Simulation summary

compound, space group, case, method, computed band gap [eV]
Pt7Au2, P-31m, -, AM05, 0.00
Pd3Sn, P63/mmc, on the lattice of Ag3Sn, PBEsol+DMFT, 0.00
rocksaline MoMgN2, -, -, HSE06 hybrid DFT, 1.23
Al6NP4As, P3m1, -, M06-SX, 1.19
WPb3O6, Fm-3m, pressure: 6 GPa, LAK, 0.36
B8P6SbAs, Amm2, uniaxial strain ∥ [001]: -3.6%, BLYP, 0.79
Al3In3As4P2, Cm, pressure: 1.5 GPa, SCAN, 1.38
Zr4VGe3, I4/mcm, -, vdW-DF3-opt1, 0.00
Ag2BaSi, R3m, -, HISS, 0.00
Rh8Ag, I4/mmm, -, HSE12s, 0.00
Np2KTe6, Immm, +2% (001) biaxial strain, DFT (PBEsol), 0.00
Zn5Hg2S7, I-4m2, -, HSE06 hybrid DFT, 1.74
MoTiY2CSi2, Cm, -, r2SCAN+rVV10, 0.00
CrCdSi4O10, P4/ncc, same cell size and shape as MgCrSi4O10, HISS, 4.83
SnGe3Pb6, R3m, -, r2SCAN meta-GGA, 0.00
Co2NiRuAl4, Pmm2, -, optB88-vdW, 0.00